short-circuited Ir(111)/Hf0.5Zr0.5O2(111)/Ir(111) capacitor with the film in the ferroelectric Pca2_1 phase, 6 cation planes thick, ordered alloy, fcc Ir strained to fit the film, abrupt single-domain model, polarization counted from cubic fluorite, with 1/2 O added for each outermost cation at its top interface, polarized away from the top interface by PBEsol on r2SCAN+rVV10 geometries (remark: not checked against measurements) → out-of-plane electric field in the film (negative if it opposes the polarization) -3.6 MV/cm
diamond cubic Si in Fd-3m, Sn on Si's site next to interstitial Co, charge +1, spin 1, about C2v symmetry, nucleus: Si with 4 Si at 2.35 to 2.36 Å, 4.48 Å from the atom with the most spin, mean of 2 alike by HSE06 (remark: the isotropic part lacks core polarization) → principal ²⁹Si hyperfine value (smallest in size) -3.08 MHz, principal ²⁹Si hyperfine value (middle in size) -3.22 MHz, principal ²⁹Si hyperfine value (largest in size) -4.47 MHz
gaseous Tl(diglyme)(hfac), from the crystal with space group Pnma, 4 formula units per primitive cell by rev-vdW-DF2 → dipole moment 6.21 D, lowest harmonic wavenumber 10 cm-1, mean Tl-O bond length 2.653 Å
V_O near the m-ZrO2(001)/a-SiO2 interface, 2.6 Å into monoclinic ZrO2 from interface 2, site bonded to 4 Zr by HSE06 (remark: one site in one model) → net spin moment (charge state 0) 0.00 μB, shortest distance across the vacancy, Zr-Zr (charge state 0) 3.36 Å
O interstitial in amorphous InGaZnO4, at a site where it rests at charge 0 as a peroxide ion, with O bonded to Ga at 1.98 Å, Zn at 2.23 Å, In at 2.25 Å, and O bonded to Ga at 1.97 Å, Zn at 2.43 Å, Fermi level at the conduction band minimum, against ½O2 by DD-PBE0 (remark: a learned potential made the glass; not checked against measurements, and a related check on crystals missed; a single hole may be bound too weakly; one site in one model) → formation energy (charge -1) -0.47 eV
amorphous indium gallium zinc oxide with an atomic ratio of In:Ga:Zn = 3:2:1, O atom (bonded to 2 In, 1 Ga and 1 Zn; 3.35 Å from the defect) at interstitial H (charge +1; as a hydroxyl; nearest metals In at 2.6 Å, In at 2.6 Å, Ga at 2.6 Å, Ga at 2.7 Å and In at 3.0 Å) by r²SCAN (remark: not checked against measurements; a learned potential made the glass; without the cell's charged background, about 0.2 eV higher per unit of positive charge; with the core hole its sign may differ) → initial-state O 1s binding-energy shift (relative to its element's mean in the defect-free film) 0.21 eV, initial-state O 1s binding-energy shift (relative to the same atom without the defect) 0.09 eV
(100) face of bare copper, ordered monolayer of the amine C6H7N (R-NH2 → RNH2*, R = phenyl), coverage 4.51 molecules nm⁻², 2 per surface cell by rev-vdW-DF2 (remark: this kind of calculation missed its lab check; such tilts were far too large; not every molecule is bonded to the surface) → mean tilt of the tails from the surface normal 48.5 degrees
hydroxylated α-Al2O3(0001) (15.3 bridging OH/nm²), band of the O-H stretch of hydrogen-bonded OH bonded to two Al (one mode per cell) at the reacting site after the step Ru(dmbd)(CO)3 → Ru(dmbd)(CO)2* + CO (dmbd = 2,3-dimethylbutadiene), 1.4 nm² supercell by PBEsol (remark: such values missed their lab check in r2SCAN+rVV10; the product may have lower forms) → harmonic wavenumber 3495 cm-1
monoclinic HfO2, pair made of N replacing O and an interstitial Cu atom, charge +1, spin 1/2, on the O site with 3 Hf at a mean 2.08 Å, about C1 symmetry, nucleus: O with 1 Cu at 1.94 Å and 3 Hf at 2.13 to 2.19 Å, 1.94 Å from the atom with the most spin by r2SCAN on HSE06 geometries (remark: in a test radical the isotropic part was over 25% off the all-electron value) → isotropic ¹⁷O hyperfine coupling a -25.7 MHz, axial ¹⁷O hyperfine coupling b (A∥ = a + 2b) -11.9 MHz
ordered Hf0.5Zr0.5O2 in Pc, pair made of Al replacing Hf and an interstitial H atom, polar orthorhombic phase, Hf and Zr in alternate (001) planes, charge -1, spin 1/2, about C1 symmetry, nucleus: Zr with 7 O at 2.06 to 2.48 Å, with the most spin by PBEsol on HSE06 geometries (remark: this charge is never the stable one) → net spin on the atom (in its Voronoi cell) 0.354 electrons
interstitial H in amorphous In-Hf oxide (In:Hf = 5:1), mean over samples by HSE06 (relaxed in HSE06) (remark: a learned potential made the glass; the activation energy is too high, to judge by measurements on In-Ga-Zn oxides) → long-range migration barrier from the deepest site (charge +1) 1.35 eV
gaseous ZnEt(OtBu), name: (tert-butoxo)(ethyl)zinc by binary-encounter-Bethe (BEB) theory on G0W0 levels//ωB97X-D3(BJ) (remark: not checked against measurements) → total electron-impact ionization cross section at 70 eV 22.1 Å², total electron-impact ionization cross section at 100 eV 21.9 Å², total electron-impact ionization cross section at 200 eV 18.0 Å², total electron-impact ionization cross section at 500 eV 11.1 Å², total electron-impact ionization cross section at 1000 eV 6.90 Å²
gas-phase ion-pair formation e⁻ + Ru(allyl)Cl(CO) → Ru(allyl)(CO)⁺ + Cl⁻ + e⁻ by CCSD(T)//ωB97X-D3(BJ) (remark: not checked against measurements; some of this molecule's thresholds have a large triples correction) → thermochemical threshold energy at 0 K 7.51 eV
LiNbO3-type LiO3Ta, Ni replacing Ta by r²SCAN → unpaired electrons (charge +3) 0.0, unpaired electrons (charge +2) 1, unpaired electrons (charge +1) 0.0, unpaired electrons (charge -1) 0.0, unpaired electrons (charge -2) 1, unpaired electrons (charge -3) 2
BN in F-43m, recoiling B atom, PKA coordinated by 4 N, 184-atom supercell, 0 K, recoil direction [-1 -0.72 0.65], 11° from the direction to a bonded neighbor, impact parameter 0.3 Å with the N atom 1.5 Å ahead, single trajectory, PKA energy 35.7 eV by r²SCAN (remark: not checked against measurements) → energy stored in the relaxed damage 14.59 eV
Y substituting for Ta in amorphous Ru37Ta37N26, sample mean, one value per site by RPBE on r2SCAN geometries (remark: not checked against measurements; a learned potential made the glass; only 2 sites gave a value; sites were chosen for an easy hop of the host's atom) → barrier to hop into a neighbouring Ta vacancy 0.42 eV